r²SCAN on HSE06 geometries predicts that B on Si's site next to Ge on Si's site in α-quartz SiO2 (space group P3221) (charge +1, spin 1, about C1 symmetry, nucleus: O with 1 B at 1.43 Å and 1 Ge at 1.79 Å, 2.49 Å from the atom with the most spin) (remark: HSE06, which gave the structure, may spread the hole too far) has a nuclear quadrupole coupling constant of ¹⁷O of 6.54 MHz and a Voronoi spin population of the atom of 0.410 electrons.
r²SCAN on HSE06 geometries predicts that the point defect W_Hf in baddeleyite-type hafnium oxide (charge -2, spin 1, about C1 symmetry, nucleus: O with 2 Hf at 2.00 to 2.09 Å and 1 W at 2.03 Å, 2.03 Å from the atom with the most spin) (remark: this charge is never the stable one) has a nuclear quadrupole coupling constant of ¹⁷O of -2.30 MHz and a Voronoi spin population of the atom of 0.082 electrons.
r²SCAN on HSE06 geometries predicts that C on Al's site next to a vacancy of Al in alpha-Al2O3 (space group R-3c) (charge +1, spin 3/2, about C1 symmetry, nucleus: O with 3 Al at 1.87 to 1.98 Å, with the most spin) (remark: a state with opposed spins is lower; the ground state is unsure) has a nuclear quadrupole coupling constant of ¹⁷O of -10.9 MHz and a Voronoi spin population of the atom of 0.698 electrons.
HSE06 hybrid DFT predicts that the point defect Oᵢ in IGZO (InGaZnO₄) (space group P2/m) (Ga and Zn ordered in rows, charge +1, spin 1/2, about Cs symmetry, nucleus: O with 1 O at 1.31 Å, 1 Ga at 2.04 Å and 1 In at 2.31 Å, part of the defect and with the most spin) (remark: the state is in doubt; the sign means little, as η is near 1) has a nuclear quadrupole coupling constant of ¹⁷O of -12.9 MHz and an asymmetry of the EFG tensor of 0.91.